| Crystal | Space group | Theory | Result |
|---|---|---|---|
| Ba3W2O9 | R-3c | PBE0 | computed widest DOS gap near the Fermi level E_F 5.798 eV; computed highest occupied to lowest unoccupied eigenvalue gap 5.798 eV |
| Zr6FeSb2 | P31m | r2SCAN | density of states within about 0.4 eV of the Fermi energy 0.914 states/eV per atom |